First-principles data

compound & space group & method & permittivity at 633 nm (ε1) & permittivity at 633 nm (ε2) \\
\hline
SrCaZn3 & Cmcm & r²SCAN & -12 & 8.6 \\
Ag3ZnAl2 & Imma & r²SCAN & -20 & 18 \\
Sc$_2$Rh$_5$Si & Pbam & r²SCAN & 9.7 & 22 \\
Sr$_3$Pt$_8$Ag & R3m & r²SCAN & -8.5 & 20 \\
Lu$_4$B$_3$C$_4$ & P-1 & r²SCAN & 4.7 & 8.4 \\
Sc3Ag2Zn4 & C2/m & r²SCAN & -6.8 & 12 \\
filled skutterudite YbCo$_4$P$_{12}$ & - & r²SCAN & 17 & 5.2 \\
Ca$_3$Cu$_9$Ga$_2$ & Immm & r²SCAN & -8.9 & 9.8 \\
CaLa$_5$Ga$_6$ & Cmmm & r²SCAN & -6.1 & 30 \\
ZnPt2O6 & P-31m & r²SCAN & 4.5 & 2.4 \\
Mg6ZrBi & Amm2 & r²SCAN & -7.0 & 30 \\
Ta2CuAu & Pmm2 & r²SCAN & 8.8 & 21 \\
CaMgPd & Pnma & r²SCAN & -14 & 11 \\
CoNiPd2 & P4/mmm & r²SCAN & -14 & 24 \\
ZrTiInN & P-3m1 & r²SCAN & 0.76 & 22 \\
PbY$_5$Te$_4$ & I4/m & r²SCAN+rVV10 & 6.0 & 7.9 \\